Calculated properties

We ran HSE06+D3(BJ) on CuBiSeTe (R-3m, #166) and found that its computed VBM–CBM gap is 0.93 eV.
We ran HSE06 on Ba₂Pt₃HgSn₄ (P-4m2, #115) and found that its computed VBM–CBM gap is 0.00 eV.
When MnIrCoSn (F-43m, #216) is calculated with TPSS, the E_form is -0.23 eV atom⁻¹.
We ran rev-vdW-DF2 on Mo₂STe₃ (P3m1, #156) and found that its atomic volume is 23.4 Å^3/atom.
We ran HSE06 on InTeS (P2₁/c, #14) and found that its computed VBM–CBM gap is 0.00 eV.
When Au₄Ag (I4/m, #87) is calculated with optB88-vdW+SOC, the average DOS within approximately ±0.2 eV of the Fermi level is 0.284 states/eV per atom.
When Cd₃STe₂ (Imm2, #44) (ε_biax = -3% in the (001) plane) is calculated with r²SCAN+rVV10, the atomic volume is 30.6 Å^3/atom.
When HgMn6S7 (I-4m2) is calculated with MACE-MPA-0 (machine-learned potential), the arithmetic mean of the Voigt and Reuss shear moduli is 9.51 GPa, the Hill Young's modulus EH is 26.15 GPa, the C11 is 53.79 GPa, the C12 is 21.54 GPa, the C13 is 31.32 GPa and the C33 is 37.97 GPa.
We ran LDA on InGa₃As₃Sb (P3m1, #156) and found that its E_form is -0.20 eV atom⁻¹.
When SrTaAsO₆ (P312, #149) is calculated with HSE06, the atomic volume is 13.6 Å^3/atom.
We ran r²SCAN0 on HfTi₃S₈ (R-3m, #166) and found that its computed VBM–CBM gap is 1.63 eV.
We ran r²SCAN on In₅P₂Bi₂Sb (C2, #5) (ε_biax = +1.5% in the (001) plane) and found that its unit cell dimension a is 14.37 Å, its length of lattice vector b is 6.473 Å, its length of lattice vector c is 10.08 Å, its crystallographic density Dx is 5.976 g/cm³, its mean NN distance is 2.679 Å and its minimum first-shell coordination distance d_min of Sb is 2.842 Å.
We ran HSE06+D3(BJ) on C20H10N4S2 (P-1) (at 1 GPa) (remark: doubtful: the cell isn't fully relaxed) and found that its atomic volume is 10.4 Å^3/atom.
When K₂AgAsSeS₃ (Cm, #8) is calculated with PBEsol, the E_onset (α = 10 μm⁻¹) is 1.483 eV, the optical reflectance for 589 nm light is 15.29 %, the index of refraction at 589 nm is 2.148, the optical extinction coefficient at a wavelength of 589 nm is 0.484, the index of refraction at 193 nm is 2.098 and the optical extinction coefficient at a wavelength of 193 nm is 1.584.
We ran PET-OMAD-S (machine-learned potential) on Ge₃Si₂C (P3m1, #156) and found that its bulk modulus K is 91 GPa.
When BaPbF6 (R-3) is calculated with HSE06 (remark: doubtful), the mh* (harmonic average over directions) is 2.531 m0.
When Ti2Co5NiAl4 (I4/mmm) (+0.5% uniaxial strain along [001]) is calculated with HISS (remark: doubtful: the cells may differ in a second way, such as a distortion that only some of them made, so their differences needn't come from the stated change), the atomic volume is 11.5 Å^3/atom.
When Hf2FeCoNi2GaAl (Pmm2) (on the lattice of Ti2FeCoNi2GaAl) is calculated with PBEsol, the net magnetization is 0.01 μB per atom.
We ran PET-OMAD-S (machine-learned potential) on Zr₂InN (R3m, #160) and found that its E_form is -1.23 eV atom⁻¹.
We ran r²SCAN+D3(BJ)+SOC on C₂₈H₁₀F₈S₄ (P2₁/c, #14) and found that its effective mass of electrons is 4.03 m0.
When InAl₅As₃P₃ (P3m1, #156) (uniaxial [11-20] strain of -0.75%) is calculated with r²SCAN, the computed smallest direct gap is 1.711 eV.
When Fe2BC3 (Fmm2) is calculated with LDA (remark: doubtful: it includes the strain energy of another functional's geometry), the E_form is 0.25 eV atom⁻¹.
We ran LDA on cubic titanium carbide (uniaxial [110] strain of -1%) and found that its computed VBM–CBM gap is 0.00 eV.
We ran rev-vdW-DF2 on MnO₄ (P2/m, #10) (AFM stacking of FM (010) layers) and found that its atomic volume is 10.4 Å^3/atom.
When vanadium digermanide (P6₂22, #180) is calculated with vdW-DF2, the average DOS within approximately ±0.2 eV of the Fermi level is 0.629 states/eV per atom.
We ran PBEsol+DMFT on iron(II) titanate (Pnma, #62) (using the CdTiO₃ cell parameters) and found that its largest local d moment surviving at long times in the paramagnet is 3.874 μB and its largest unscreened (instantaneous) d-shell local moment is 3.892 μB.
We ran r²SCANh on In₂Al₄As₅Bi (P3m1, #156) (ε_biax = -0.75% in the (0001) plane) and found that its computed smallest direct gap is 0.725 eV.
We ran LDA on Co₂Ag₂CuIr (C2/m, #12) and found that its average DOS within approximately ±0.4 eV of the Fermi level is 1.012 states/eV per atom, its DOS spin polarization near EF is -50.53 % and its largest atomic spin magnetic moment is 1.734 μB.
When BaFeSO6 (P312) is calculated with PBEsol, the C44 is 41.53 GPa, the largest atomic spin magnetic moment is 1.658 μB, the ν (Hill average) is 0.309, the vL (polycrystal) is 6.433 km/s, the polycrystalline transverse sound velocity is 3.384 km/s and the Debye characteristic temperature from elastic data is 486.6 K.
When DyCuPb (P4/nmm, #129) is calculated with HSE06 (remark: doubtful: the cells may be in different spin or electronic states, so their differences needn't come from the stated change), the net magnetization is 1.73 μB per atom.
When Ti₃NbZn₈ (P3m1, #156) is calculated with r²SCAN, the unit cell dimension a is 5.040 Å, the length of lattice vector c is 8.083 Å, the crystallographic density Dx is 7.094 g/cm³ and the mean NN distance is 2.612 Å.
When L12 TiPd₃ (Pm-3m, #221) (ε_biax = -2% in the (111) plane) is calculated with AM05, the average DOS within approximately ±0.2 eV of the Fermi level is 0.562 states/eV per atom and the mean magnitude of the group velocity on the Fermi surface is 2.095 10⁵ m/s.